| Compound | System | Theory | Remark | log10 of the reactive sticking probability at 300 °C, assuming no blocking by the layer |
|---|---|---|---|---|
| reaction Rh(acac)(cod)* → Rh(CH3C(O)CHC(CH2)O)(cod)* + H* on Rh(111) precovered with 7.6 O per nm² | 1.57 nm² cell, acac: acetylacetonate, cod: 1,5-cyclooctadiene | harmonic transition-state theory on RPBE//rev-vdW-DF2 | the layer has a lower arrangement that the search missed; the layer rearranges into a higher form than its reference, and a lower one may exist; the search may have missed a lower arrangement of the layer; any barrier to entering the layer is left out; may be too fast, as any rise to the separated fragments isn't counted | -32.2 |
| step CH3CH2OH* → CH3CHOH* + H* on DMBD-precovered Ru(0001) (1.3 DMBD/nm²) | 1.59 nm² cell, dmbd: 2,3-dimethylbutadiene | harmonic transition-state theory on rev-vdW-DF2 | this method missed its lab check on clean surfaces' barriers; any barrier to entering the layer is left out | -3.3 |
| HCOOH* dissociation to HCOO* + H* on (CH3)3CN/Mo(110) with 1.7 (CH3)3CN species/nm² | periodic surface cell of 1.75 square nanometres | harmonic transition-state theory on r2SCAN+rVV10//rev-vdW-DF2 | the same calculation in rev-vdW-DF2 missed its lab check on clean surfaces' barriers; any barrier to entering the layer is left out; further bonds break past the saddle | 0.0 |